Within r²SCAN, IrYH6 in R-3m, no. 166 is found to have a mass density of 7.134 g/cm3, an average nearest-neighbor distance ⟨d_NN⟩ of 1.746 Å, a cell length a of 4.450 Å, a unit-cell edge length c of 11.69 Å and an average Ir-site bond length (6 nearest neighbors) of 1.645 Å.
Al2Ga3InN6 in P-4m2, no. 115 was studied in r²SCAN, where its mass density equals 5.462 g/cm3, its average nearest-neighbor distance ⟨d_NN⟩ equals 1.943 Å, its cell length a equals 3.208 Å, its unit-cell edge length c equals 13.65 Å and its average In-site bond length (4 nearest neighbors) equals 2.127 Å.
Within r²SCAN, Sn2AsI in R-3m, no. 166 is found to have a mass density of 5.885 g/cm3, an average nearest-neighbor distance ⟨d_NN⟩ of 3.037 Å, a cell length a of 4.321 Å, a unit-cell edge length c of 22.99 Å and an average Sn-site bond length (3 nearest neighbors) of 2.911 Å.
Within r²SCAN, Nb6C2O3N in Cm, no. 8 is found to have a mass density of 7.555 g/cm3, an average nearest-neighbor distance ⟨d_NN⟩ of 2.088 Å, a cell length a of 10.59 Å, a b-axis length of 5.920 Å, a unit-cell edge length c of 5.131 Å and a lattice parameter β (conventional cell) of 118.4 deg.
Ru2MnHf in P4/mmm, no. 123 was studied in r²SCAN, where its mass density equals 11.87 g/cm3, its average nearest-neighbor distance ⟨d_NN⟩ equals 2.705 Å, its cell length a equals 4.376 Å, its unit-cell edge length c equals 3.182 Å and its average Hf-site bond length (14 nearest neighbors) equals 2.885 Å.
Rb2HCl in P4/mmm was studied in r²SCAN, where its mass density equals 2.580 g/cm3, its average nearest-neighbor distance ⟨d_NN⟩ equals 3.219 Å, its average distance d_avg from Cl to the 6 nearest atoms equals 3.219 Å and its average distance d_avg from H to the 6 nearest atoms equals 3.219 Å.
Within r²SCAN, RuPtW in P4/nmm, no. 129 is found to have a mass density of 17.84 g/cm3, an average nearest-neighbor distance ⟨d_NN⟩ of 2.664 Å, a cell length a of 2.721 Å, a unit-cell edge length c of 12.07 Å and an average Ru-site bond length (12 nearest neighbors) of 2.713 Å.
RhKS2 in P-3m1, no. 164 was studied in r²SCAN, where its mass density equals 4.230 g/cm3, its average nearest-neighbor distance ⟨d_NN⟩ equals 2.595 Å, its cell length a equals 3.657 Å, its unit-cell edge length c equals 6.987 Å and its average K-site bond length (8 nearest neighbors) equals 3.229 Å.